Simulation summary

HSE06 on r2SCAN geometries run on amorphous InGaZnO4 generated with a cooling rate of 270 K/ps, O atom (bonded to 2 In and 1 Zn; 3.26 Å from the defect) at an O vacancy holding one H (charge +1; as H on metal; the missing O was bonded to 1 In and 3 Zn; nearest metals Zn at 1.9 Å, Zn at 1.9 Å, Zn at 2.3 Å, In at 2.4 Å and Ga at 3.6 Å) (remark: such values missed their lab check; a learned potential made the glass) finished: oxygen-17 quadrupolar coupling C_Q = 5.65 MHz
r2SCAN molecular dynamics run on α-cristobalite SiO2(101) with 4.9 Si-CH3 per nm², recoil ejection of H from the surface, kick along the outward normal to the H atom, which has 1 H-C bond to the surface and is outermost, 1.63 nm² cell at 0 K (remark: not checked against measurements) finished: estimated asymptotic outward kinetic energy of H for an initial recoil energy of 5.198 eV = 0.05 eV, estimated asymptotic outward kinetic energy of H for an initial recoil energy of 5.484 eV = 0.26 eV, estimated asymptotic outward kinetic energy of H for an initial recoil energy of 7.065 eV = 1.91 eV